First-principles data

- Fe2Ca2O5 (Ima2): r²SCAN+rVV10 calculated E_g^dir 1.32 eV
- H-NdBO3: PBE0 formation enthalpy -3.19 eV per atom
- CaTlIBr2 (Pnma): r²SCAN+rVV10 magnetization M 0.00 μB/atom
- Cd7Ni2Ba8 (I4/mmm): r2SCAN ρ_calc 5.57 g/cm^3, ΔE vs. competing phases 87 meV/atom, cohesive energy E_c 2.15 eV per atom, N(E_F) 0.82 per eV per atom